r²SCAN with HSE06 band edges predicts that Bi-site Co (Co_Bi) in BaBiSbO6 (space group P-31c) (remark: further charges may be stable) has a no. of unpaired electrons for defect charge +1 of 3, a no. of unpaired electrons for defect charge 0 of 2 and a no. of unpaired electrons for defect charge -1 of 1.

r²SCAN with HSE06 band edges predicts that a Zn vacancy defect (Vac_Zn) in Dy2ZnS4 (space group Pnma) has a no. of unpaired electrons for defect charge +4 of 0.00, a no. of unpaired electrons for defect charge +3 of 1, a no. of unpaired electrons for defect charge +2 of 0.00, a no. of unpaired electrons for defect charge -1 of 1 and a no. of unpaired electrons for defect charge -2 of 0.00.

r²SCAN+rVV10 with HSE06 band edges gives Sc-site Ni (Ni_Sc) in ScAsS3 (space group Pnma) a no. of unpaired electrons for defect charge +1 of 0.00, a no. of unpaired electrons for defect charge 0 of 1 and a no. of unpaired electrons for defect charge -1 of 2.

r²SCAN+rVV10 with HSE06 band edges gives a Se vacancy defect (Vac_Se) in CsAs2Se3 (space group Pnma) (crystallographic site 8d, x/a = 0.12, y/b = 0.51, z/c = 0.34) (remark: further charges may be stable) a no. of unpaired electrons for defect charge +2 of 0.00, a no. of unpaired electrons for defect charge +1 of 1, a no. of unpaired electrons for defect charge 0 of 0.00 and a no. of unpaired electrons for defect charge -2 of 0.00.